## monoclinic O2Zr, Cl–Ga complex (Cl_O–Ga_Zr), charge -2, on the O site with 3 Zr at 2.05 to 2.16 Å, atom: Cl with 1 Ga at 2.54 Å, 4 Zr at 2.56 to 3.11 Å and 9 O at 2.75 to 3.10 Å, part of the defect
r²SCAN ΔSCF results
remark: such values missed their lab check, which had only other elements
core-level Cl 2p binding-energy shift (relative to Cl on O's site at charge +1): -1.27 eV
initial-state part of the Cl 2p shift (relative to Cl on O's site at charge +1): -0.99 eV
final-state (screening) part of the Cl 2p shift (relative to Cl on O's site at charge +1): -0.28 eV